Task: estimate the LDA result for a neutral vacant Ga site (site 3 of 3) in Y-Ir-Ni-Ga compound Y<sub>2</sub>IrNi<sub>3</sub>Ga<sub>4</sub> in P-4m2 (30-atom cell, from the pure elements) (remark: doubtful: it includes the strain energy of another functional's geometry).
Answer: ΔE<sub>f</sub> 2.29 eV

Q: What does HSE06 give for a neutral C vacancy (site 4 of 4) in Si8C7Ge in Amm2 (32-atom cell, from the pure elements) (remark: doubtful: it includes the strain energy of another functional's geometry)?
A: The ΔE<sub>f</sub> is 2.61 eV.

Q: What does PET-OMAD-S (machine-learned potential) give for a neutral vacant Zn site (site 3 of 3) in Mg-Au-Zn compound MgAu<sub>6</sub>Zn<sub>5</sub> in C2/m (24-atom cell, from the pure elements)?
A: The ΔE<sub>f</sub> is 0.90 eV.

Task: estimate the SevenNet-0 (machine-learned potential) result for a neutral vacant Al site (next to 6 Al and 6 Mo) in Nb<sub>3</sub>Mo<sub>3</sub>Al<sub>2</sub>C<sub>4</sub> (niobium molybdenum aluminum carbide) in P3m1 (48-atom cell, from the pure elements).
Answer: ΔE<sub>f</sub> 2.53 eV

Q: What does LDA give for a neutral vacant Cr site in V-W-Cr compound VWCr<sub>2</sub> in Fm-3m (32-atom cell, from the pure elements) (remark: doubtful: it includes the strain energy of another functional's geometry)?
A: The ΔE<sub>f</sub> is 3.28 eV.

Task: estimate the r²SCAN result for a neutral vacant Ni site (site 3 of 3) in Fe-Ni compound FeNi<sub>7</sub> in P4/mmm (32-atom cell, Fe-rich).
Answer: ΔE<sub>f</sub> 1.32 eV

Q: What does rVV10 give for a neutral Pt antisite on the Zr site in Zr<sub>2</sub>PtS<sub>6</sub> (zirconium platinum sulfide) in P-3m1 (36-atom cell, from the pure elements)?
A: The ΔE<sub>f</sub> is 4.66 eV.

Q: What does HSE06 give for a neutral vacant Zr site (next to 3 C and 3 N) in Zr<sub>3</sub>CN in R3m (35-atom cell, from the pure elements) (remark: doubtful: it includes the strain energy of another functional's geometry)?
A: The ΔE<sub>f</sub> is 5.92 eV.

Q: What does r²SCAN give for a neutral Hg antisite on the Ba site in HgBa<sub>2</sub>CuO<sub>4</sub> (mercury barium copper oxide) in P4/mmm (32-atom cell, from the pure elements)?
A: The ΔE<sub>f</sub> is 6.59 eV.

Q: What does r²SCAN give for a neutral vacant O site in AcOBr in P4/nmm (24-atom cell, from the pure elements)?
A: The ΔE<sub>f</sub> is 6.94 eV.

Task: estimate the r²SCAN result for a neutral vacant Pt site (next to 4 Cu, 5 Pt and 3 Y) in Y-Pt-Cu compound Y<sub>2</sub>Pt<sub>5</sub>Cu<sub>5</sub> in Pmmm (24-atom cell, from the pure elements).
Answer: ΔE<sub>f</sub> 1.57 eV

Q: What does SevenNet-0 (machine-learned potential) give for a neutral vacant Sc site in Mg-Sc-Ni compound MgScNi<sub>4</sub> in F-43m (24-atom cell, from the pure elements)?
A: The ΔE<sub>f</sub> is 2.92 eV.

Task: estimate the PBEsol result for a neutral vacant In site (site 2 of 3) in Sc<sub>3</sub>In<sub>3</sub>Ga<sub>2</sub>N<sub>8</sub> (scandium indium gallium nitride) in Cm (48-atom cell, from the pure elements) (remark: doubtful).
Answer: ΔE<sub>f</sub> 4.44 eV

Task: estimate the r²SCAN result for a neutral La vacancy (12-fold site) in La2Pd5Si2 in P4/mmm (36-atom cell, from the pure elements).
Answer: ΔE<sub>f</sub> 4.04 eV

Q: What does r²SCAN+SOC give for a neutral vacant Cu site (site 4 of 4) in Au-Cu compound Au<sub>3</sub>Cu<sub>7</sub> in P-1 (30-atom cell, Cu-rich) (remark: doubtful: it includes the strain energy of another functional's geometry)?
A: The ΔE<sub>f</sub> is 0.75 eV.

Q: What does LDA give for a neutral vacant Sb site (5-fold site) in Ti<sub>2</sub>ZnSb<sub>3</sub> (titanium zinc antimonide) in P-4m2 (24-atom cell, from the pure elements) (remark: doubtful: it includes the strain energy of another functional's geometry)?
A: The ΔE<sub>f</sub> is 2.87 eV.

Task: estimate the r²SCAN result for a neutral vacant Sn site in Cd<sub>2</sub>Sn<sub>2</sub>As<sub>3</sub>Sb in C2 (32-atom cell, from the pure elements).
Answer: ΔE<sub>f</sub> 1.30 eV

Task: estimate the SevenNet-0+D3(BJ) (machine-learned potential) result for a neutral Pb vacancy in Sr4PbO5 in I4 (40-atom cell, from the pure elements).
Answer: ΔE<sub>f</sub> 1.60 eV

Task: estimate the r²SCAN+D3(BJ)-ATM+SOC result for a neutral vacant S site (site 1 of 5) in W<sub>3</sub>Mo<sub>2</sub>S<sub>5</sub>Se<sub>5</sub> in Cm (30-atom cell, from the pure elements) (remark: doubtful: it includes the strain energy of another functional's geometry).
Answer: ΔE<sub>f</sub> 3.31 eV

Q: What does HSE06 give for a neutral vacant Cr site in MnCr<sub>2</sub>WO<sub>8</sub> (manganese chromium tungsten oxide) in Cmmm (24-atom cell, from the pure elements) (remark: not the ground state; doubtful: it includes the strain energy of another functional's geometry)?
A: The ΔE<sub>f</sub> is 8.60 eV.

Q: What does PBEsol give for a neutral vacant Sb site (site 1 of 3) in InGa<sub>6</sub>As<sub>4</sub>Sb<sub>3</sub> in P1 (28-atom cell, from the pure elements)?
A: The ΔE<sub>f</sub> is 2.35 eV.

Q: What does r²SCAN give for a neutral Cr antisite on the Ga site in Cr-Ga-Al compound CrGaAl<sub>2</sub> in I4/mmm (32-atom cell, from the pure elements)?
A: The ΔE<sub>f</sub> is 0.43 eV.

Q: What does r²SCAN+rVV10 give for a neutral S vacancy in SnPt2SSe5 in P3m1 (36-atom cell, from the pure elements)?
A: The ΔE<sub>f</sub> is 2.19 eV.

Q: What does LDA give for a neutral As antisite on the S site in As<sub>2</sub>SSe<sub>2</sub> in R-3m (35-atom cell, from the pure elements) (remark: doubtful: it includes the strain energy of another functional's geometry)?
A: The ΔE<sub>f</sub> is 1.71 eV.